## alpha-cristobalite O2Si, neutral interstitial H, 24 atoms per supercell
revPBE results
cell spin magnetic moment: 1 μB
maximum atom-resolved spin moment: 0.891 μB

## Cd8SSe4Te3 in P3m1, Cd-site Au (site 7 of 8), 12.5% Au doping
HSEsol results
remark: doubtful
cell spin magnetic moment: 0.252 μB
maximum atom-resolved spin moment: 0.072 μB

## Al3GaN4 in Pm-3m, neutral Al vacancy, 32 atoms per supercell
DFT (LDA) results
remark: doubtful: the moment doesn't fit the electron count, so bands are partly filled on this k-mesh
cell spin magnetic moment: 0.588 μB
maximum atom-resolved spin moment: 0.040 μB

## Ba2LaO6Ta in Pm, neutral Ta self-interstitial, 30 atoms per supercell
DFT-r2SCAN results
cell spin magnetic moment: 1 μB

## InGaAsSb in R3m, neutral Sb vacancy, 28-atom cell
DFT-PBE results
remark: doubtful: the moment doesn't fit the electron count, so bands are partly filled on this k-mesh
cell spin magnetic moment: 0.536 μB
maximum atom-resolved spin moment: 0.027 μB

## CaB2PtO6 in R-3, Si substituting for B, 12.5% Si
DFT-PBEsol results
cell spin magnetic moment: 1 μB
maximum atom-resolved spin moment: 0.580 μB

## AlBN2 in P3m1, neutral H interstitial, under -1% of biaxial strain in the (0001) plane, 36-atom cell
DFT-PBEsol results
cell spin magnetic moment: 1 μB
maximum atom-resolved spin moment: 0.268 μB

## Al3B2GaN6 in Cm, neutral Al vacancy (site 2 of 3), 36 atoms per supercell
DFT-PBE results
cell spin magnetic moment: 3.001 μB
maximum atom-resolved spin moment: 0.501 μB